First-principles data

According to r²SCAN, Te on Hf's site at the I2 stacking fault on (0001) in hexagonal hafnium (space group P6_3/mmc, No. 194) has a nearest-neighbour distance of Te at the site closest to the fault plane of 3.14 Å, a nearest-neighbor distance of Te far from the fault of 3.14 Å and a ΔV_rel at a site remote from the fault plane of -2.5 Å^3.
At the r2SCAN with HSE06 band edges level, a substitutional sulfur impurity at the oxygen site (SO) in ferroelectric orthorhombic zirconia (site 4a, first shell 3 × Zr and 1 × O at 2.23 Å on average, μ_i = μ_i(elemental)) (remark: not checked against measurements) shows an energy of defect formation with the Fermi level at the gap centre of 4.97 eV and a favoured charge state with the Fermi energy at the middle of the band gap of 0.00 e.
According to PBE0-D3(BJ)/SMD//B3LYP-D4, the aqueous cleavage of the Ge-Cl bond of Ge(OH)3-Cl by HF with H3O⁺ (reactants plus 3 explicit H2O, preformed etchant complex conc. 1 M, associative mechanism) (remark: this method missed its lab check; the change with temperature is unreliable) has a log10 of the Eyring rate constant per bond (s⁻¹) at 80 °C and 1 M preassociated etchant of 4.3.
At the r2SCAN+rVV10//rev-vdW-DF2 level, the reaction CH2CCCHCHC* + O* → CHCCCHCHC* + OH* on the Rh(211) surface (remark: the same calculation in rev-vdW-DF2 missed its lab check; the slab's lower magnetic state isn't used) shows an activation energy relative to the separately adsorbed reactants of 1.29 eV.
At the r2SCAN+rVV10 level, tetragonal (P42/nmc) HfO2 doped with 6.25 at.% Si (cation basis) (polar-phase (111) in-plane lattice, ε_∥ = -3%, this phase in its lowest-energy epitaxial orientation, single quasirandom Hf30Si2O64 supercell) (remark: this method missed its lab check; the tetragonal cell is distorted, and is tetragonal only on average) shows a mean static dielectric constant at fixed strain of 21.3, a clamped out-of-plane static dielectric constant, with the fourfold axis tilted about 55° from the normal of 19.3, a smallest principal value of ε_r^S (static) of 17.2, a median principal value of the static relative permittivity tensor, constant strain of 19.6 and a maximum principal static dielectric constant, strain-clamped of 27.0.
According to rev-vdW-DF2, the reaction CH3NH* → CH2NH* + H* on Al-terminated Al3Ti(110) has a C-H bond length in the transition state (breaking bond) of 1.61 Å, an abs(ν_imag) at the TS, rigid slab of 987 cm^-1, a total net Bader charge of the adsorbed species in the TS geometry of -1.80 e and a ZPE correction to the forward barrier of -0.19 eV.
According to LAK on r2SCAN geometries, an O atom (bonded to 2 In, 1 Ga and 1 Zn; 2.99 Å from the defect) at an O vacancy (charge +2; the missing O was bonded to 2 In and 2 Ga; nearest metals Ga at 2.0 Å, Ga at 2.3 Å, In at 2.5 Å, In at 2.5 Å and Ga at 3.0 Å) in amorphous InGaZnO4 (cooled at 3 K/ps) (remark: such values missed their lab check; a learned potential made the glass) has a ¹⁷O quadrupolar coupling constant C_Q of -1.18 MHz.
According to RPBE on r2SCAN+rVV10 geometries, one Au atom on free-standing monolayer 1H-MoS2 with one S vacancy in the top face, under 6% biaxial tensile strain (remark: the same calculation in r2SCAN+rVV10 missed its lab check; the highest hop lies on one face, not in the crossing) has an energy at the top of the pass-through barrier, relative to the atom far from the sheet of -0.39 eV and a transition-state energy of through-layer migration, adatom on the pristine layer as reference of -0.08 eV.